Simulation summary

Formula  Space group  Functional  Remark  Result
As2Fr3In  Ibam  r2SCAN+rVV10  -  E_hull 4 meV per atom; D_calc 6.21 g/cm³; formation energy with SOC -0.564 eV atom⁻¹
Fe5O4F8  Cmmm  r2SCAN+U  -  nearest-neighbour Fe–O distance 1.85 angstrom; nearest-neighbour Fe–F distance 1.91 angstrom
Au2InSb  Amm2  r²SCAN  -  average QTAIM charge of Au -0.63 e; average QTAIM charge of In 0.77 e; average QTAIM charge of Sb 0.50 e
As4Fe2HfPd2Zr2  Pm  r²SCAN  -  Drude plasma energy ħΩ_p 1.27 eV; RMS Fermi velocity 2.65 ×10⁵ m/s; ρ0 × λ 85.7 ×10⁻¹⁶ Ω m²; minimum plasma frequency 0.85 eV; maximum plasma frequency 1.53 eV; resistivity–mean free path product along the best axis 60.5 ×10⁻¹⁶ Ω m²
BaInLa  P4/nmm  r²SCAN  metallic, and in good metals electrons carry most of the heat  B/G 1.90; P-wave velocity VP 2.74 km s⁻¹; transverse wave speed cT 1.52 km s⁻¹; average acoustic velocity 1.69 km s⁻¹; TD 146 K; minimum lattice thermal conductivity κ_min 0.27 W/(m·K)
ClErS  Pmmn  r2SCAN+rVV10  -  Cl NQCC (absolute value) 7.44 MHz; Cl NQR frequency ν_NQR (highest line) 3.96 MHz
NiRu2Pt8  C2/m  r²SCAN  -  per-atom electron population of the occupied Ni(3d) states 8.7; DOS-weighted average of E − EF over occupied Ni 3d states -2.15 eV; per-atom electron population of the occupied Ru(4d) states 7.2; DOS-weighted average of E − EF over occupied Ru 4d states -3.04 eV; per-atom electron population of the occupied Pt(5d) states 8.9; DOS-weighted average of E − EF over occupied Pt 5d states -3.72 eV
Cs2PtO2  I4/mmm  r2SCAN+rVV10  -  computed direct gap Eg^dir 1.60 eV; computed energy gap including spin-orbit interaction 1.20 eV